Calculated properties

When HfNi3 (No. 194) is calculated with PBEsol, the formation energy is -0.5 eV atom⁻¹.

We ran PW91 on Pd2Ni2SiGe3 (No. 6) and found that its formation energy is -0.3 eV atom⁻¹.

We ran PBEsol+D3 on corundum-type In2O3 (No. 167) (remark: doubtful: it includes the strain energy of another functional's geometry) and found that its formation energy is -1.7 eV atom⁻¹. In experiments on it, the formation enthalpy is -925.92 kJ/mol, or -1.9193 eV/atom (α, 298 K).

When cristobalite-type AlPO4 (I-4) is calculated with LDA, the formation energy is -2.9 eV atom⁻¹. As measured, AlPO4 (berlinite, P3121) has a formation enthalpy of -1733.4 kJ/mol (298.15 K).

We ran r2SCAN on IrPd2NiGe2 (No. 115) (remark: doubtful: it includes the strain energy of another functional's geometry) and found that its formation energy is -0.4 eV atom⁻¹.

When BaSrZr2O6 (No. 25) is calculated with MACE-MPA-0 (machine-learned potential), the formation energy is -3.4 eV atom⁻¹.

When PtCoGeSi (No. 26) is calculated with LAK (remark: doubtful: it includes the strain energy of another functional's geometry), the formation energy is -0.3 eV atom⁻¹.

When IrPdGe (No. 129) is calculated with r2SCAN, the formation energy is -0.3 eV atom⁻¹.

When TiSi2O6 (C2) is calculated with r2SCAN, the formation energy is -3.1 eV atom⁻¹.

We ran revPBE on CsLiNb2Se6 (No. 155) (remark: doubtful: it includes the strain energy of another functional's geometry) and found that its formation energy is -0.6 eV atom⁻¹.

When Co4B3 (No. 15) is calculated with PET-OMat-S (machine-learned potential), the formation energy is -0.3 eV atom⁻¹.

When VSiCSn (R3m) is calculated with rev-vdW-DF2, the formation energy is 0.6 eV atom⁻¹.

When GaBi (No. 123) is calculated with PBE, the formation energy is 0.1 eV atom⁻¹.

When KBiNb2O6 (No. 225) is calculated with MACE-MPA-0 (machine-learned potential), the formation energy is -2.2 eV atom⁻¹.

We ran MACE-MPA-0 (machine-learned potential) on EuZn2PAs (No. 156) and found that its formation energy is -0.7 eV atom⁻¹.

When CoFe (No. 166) is calculated with SevenNet-l3i5 (machine-learned potential), the formation energy is -0.1 eV atom⁻¹.

When CaMgF2I2 (No. 166) is calculated with PBE, the formation energy is -1.9 eV atom⁻¹.

When SbGa2PAs2 (No. 8) is calculated with r2SCAN, the formation energy is -0.1 eV atom⁻¹.

We ran r2SCAN on ReRh3 (P63/mmc) (remark: doubtful: it includes the strain energy of another functional's geometry) and found that its formation energy is -0.1 eV atom⁻¹.

When Hf3GeO8 (No. 115) is calculated with PBE, the formation energy is -2.9 eV atom⁻¹.

When LaMnAsBi (No. 139) is calculated with PBEsol, the formation energy is -0.6 eV atom⁻¹.

We ran r2SCAN on LiPbP (P42/mmc) and found that its formation energy is -0.2 eV atom⁻¹.

When GaBP2 (P-6m2) is calculated with PBE (remark: doubtful: it includes the strain energy of another functional's geometry), the formation energy is 0.4 eV atom⁻¹.

When NiTa2O6 (No. 2) is calculated with r2SCAN (remark: doubtful: it includes the strain energy of another functional's geometry), the formation energy is -2.6 eV atom⁻¹.